intermetallic La2AlSn8 [#123] / DFT-r2SCAN / width of the hyperbolic frequency range 0.00 eV / mean imaginary part of the interband dielectric function from 800 to 2500 nm 57
intermetallic LaMgZn2 [#194] / DFT-r2SCAN / width of the hyperbolic frequency range 0.00 eV / mean imaginary part of the interband dielectric function from 800 to 2500 nm 32
intermetallic In5Bi [#155] / DFT-r2SCAN / width of the hyperbolic frequency range 0.00 eV / mean imaginary part of the interband dielectric function from 800 to 2500 nm 84
LaAu2Al [R-3m] / DFT-r2SCAN / width of the hyperbolic frequency range 0.00 eV / mean imaginary part of the interband dielectric function from 800 to 2500 nm 33
Ca2MgPd3Ga4 [P-4m2] / DFT-r2SCAN / width of the hyperbolic frequency range 0.00 eV / mean imaginary part of the interband dielectric function from 800 to 2500 nm 38
intermetallic PtAu2In6 [#71] / DFT-r2SCAN / width of the hyperbolic frequency range 0.00 eV / mean imaginary part of the interband dielectric function from 800 to 2500 nm 23
intermetallic SrLaPt2Zn2 [#164] / DFT-r2SCAN / width of the hyperbolic frequency range 0.00 eV / mean imaginary part of the interband dielectric function from 800 to 2500 nm 27
CaLa2Pd4Ge3 (calcium lanthanum palladium germanide) [#115] / DFT-r2SCAN / width of the hyperbolic frequency range 0.00 eV / mean imaginary part of the interband dielectric function from 800 to 2500 nm 30
Sr3Zn3In2 [Cmcm] / DFT-r2SCAN / width of the hyperbolic frequency range 0.00 eV / mean imaginary part of the interband dielectric function from 800 to 2500 nm 32
intermetallic MgNiRh4Ga2 [#123] / DFT-r2SCAN / width of the hyperbolic frequency range 0.00 eV / mean imaginary part of the interband dielectric function from 800 to 2500 nm 34
Mg2Zn3Ge (magnesium zinc germanide) [#166] / DFT-r2SCAN / width of the hyperbolic frequency range 0.00 eV / mean imaginary part of the interband dielectric function from 800 to 2500 nm 58
La4PNS2 [#10] / DFT-r2SCAN / width of the hyperbolic frequency range 0.00 eV / mean imaginary part of the interband dielectric function from 800 to 2500 nm 9.0
Ca3Rh2As4 (calcium rhodium arsenide) [#12] / DFT-r2SCAN / width of the hyperbolic frequency range 0.02 eV / mean imaginary part of the interband dielectric function from 800 to 2500 nm 28
intermetallic Mg2Zn2Ga3 [#12] / DFT-r2SCAN / width of the hyperbolic frequency range 0.00 eV / mean imaginary part of the interband dielectric function from 800 to 2500 nm 59
intermetallic Ba2Pd2Ga3 [#12] / DFT-r2SCAN / width of the hyperbolic frequency range 0.00 eV / mean imaginary part of the interband dielectric function from 800 to 2500 nm 30
intermetallic Ca2MgGa6 [#164] / DFT-r2SCAN / width of the hyperbolic frequency range 0.00 eV / mean imaginary part of the interband dielectric function from 800 to 2500 nm 58
Sc2SnS (scandium tin sulfide) [#160] / DFT-r2SCAN / width of the hyperbolic frequency range 0.00 eV / mean imaginary part of the interband dielectric function from 800 to 2500 nm 24
intermetallic SrIrAl9 [#194] / DFT-r2SCAN / width of the hyperbolic frequency range 0.00 eV / mean imaginary part of the interband dielectric function from 800 to 2500 nm 44
Mg2Ga4Ge (magnesium gallium germanide) [#139] / DFT-r2SCAN / width of the hyperbolic frequency range 0.00 eV / mean imaginary part of the interband dielectric function from 800 to 2500 nm 47
intermetallic SrIrIn [#62] / DFT-r2SCAN / width of the hyperbolic frequency range 0.00 eV / mean imaginary part of the interband dielectric function from 800 to 2500 nm 29
NbVW14 [Cmmm] / DFT-r2SCAN / width of the hyperbolic frequency range 0.00 eV / mean imaginary part of the interband dielectric function from 800 to 2500 nm 27
Sr3Ge2Si2 [Immm] / DFT-r2SCAN / width of the hyperbolic frequency range 0.00 eV / mean imaginary part of the interband dielectric function from 800 to 2500 nm 17
intermetallic Ca4In3Ga [#123] / DFT-r2SCAN / width of the hyperbolic frequency range 0.00 eV / mean imaginary part of the interband dielectric function from 800 to 2500 nm 14
intermetallic Sc2Pd [#62] / DFT-r2SCAN / width of the hyperbolic frequency range 0.00 eV / mean imaginary part of the interband dielectric function from 800 to 2500 nm 31